First-principles data

| Compound | Symmetry | Theory | Result |
|---|---|---|---|
| V4Cr3Pt | P4/mmm | r²SCAN | Curie temperature 1520 K; mean field temperature 2220 K; Curie Weiss temperature -4690 K; magnon bandwidth 831 meV |
| RbRhAs<sub>2</sub>O<sub>7</sub> | #2 | HSE06 | theoretical band gap 3.34 eV |